We ran r²SCAN on Pd4Ag3Hg (Amm2, orthorhombic) and found that its shear modulus is 38 GPa and its Young modulus is 104 GPa.
When NiCoCrNbO6 (R3, rhombohedral) is calculated with r2SCAN+rVV10, the shear modulus is 87 GPa and the Young modulus is 232 GPa.
We ran r²SCAN on V7Mn6Fe2 (P4/mmm, tetragonal) and found that its shear modulus is 88 GPa and its Young modulus is 204 GPa.
We ran r²SCAN on Ni2BeGe (Fm-3m) and found that its shear modulus is 50 GPa and its Young modulus is 138 GPa.
We ran r²SCAN on Li8MgNi (P4mm, tetragonal) and found that its shear modulus is 10 GPa and its Young modulus is 25 GPa.
When rock-salt ThC (Fm-3m) is calculated with PBEsol, the shear modulus is 75 GPa and the Young modulus is 191 GPa.
We ran r2SCAN+rVV10 on PbBiCuO2Te (P4/nmm, tetragonal) and found that its shear modulus is 24 GPa and its Young modulus is 63 GPa.
We ran r2SCAN+rVV10 on BiGa2O3F3 (P31m, trigonal) and found that its shear modulus is 44 GPa and its Young modulus is 112 GPa.
When LaY3Al4O12 (Pm, monoclinic) is calculated with r²SCAN, the shear modulus is 123 GPa and the Young modulus is 308 GPa.
When La3NTe3 (Pnma) is calculated with r²SCAN, the shear modulus is 22 GPa and the Young modulus is 56 GPa.
When CsPt2Al2 (R-3m, rhombohedral) is calculated with r2SCAN+rVV10, the shear modulus is 6 GPa and the Young modulus is 18 GPa.
We ran r2SCAN+rVV10 on HgZn2Te3 (Cc, monoclinic) and found that its shear modulus is 21 GPa and its Young modulus is 54 GPa.